Simulation summary

manganese silicon phosphide [I-42d]; DFT (PBE); ΔH_f: -0.19 eV atom⁻¹
Li3ZnInSi2 [R3m]; r2SCAN+rVV10; ΔH_f: -0.20 eV atom⁻¹